First-principles data

With HSE06, we obtain for monoclinic HfTaWMo (space group No. 6) (lattice parameters set to TiTaWMo values) a calculated band gap of 0.00 eV. Calculations on orthorhombic YAgTeSe (space group No. 35) with r2SCAN yield a density of 6.175 g/cm³, a mean distance to the nearest neighbour of 2.830 Å, a lattice constant a of 9.458 Å, a lattice constant b of 10.37 Å, a lattice constant c of 4.423 Å and a mean distance from Te to its 5 nearest neighbours of 2.970 Å.